BaAgSbSe<sub>3</sub> (space group #11); LDA; calculated band gap E<sub>g</sub>: 0.50 eV
CaMg2PAs (space group P3m1); TASK; calculated smallest direct gap: 3.424 eV
K2BaTa2O7 (space group I4/mmm); PBEsol; reciprocal of the direction-averaged inverse hole effective mass: 1.653 m_0; polycrystalline shear modulus in the Voigt-Reuss-Hill approximation: 60.01 GPa; VRH Young's modulus: 151.7 GPa; C<sub>11</sub>: 296.5 GPa; C<sub>12</sub>: 56.60 GPa
TiMoSi (space group P-62m); PET-OMat-S (machine-learned potential) (remark: without LO-TO splitting); highest Γ-point phonon frequency: 439 cm⁻¹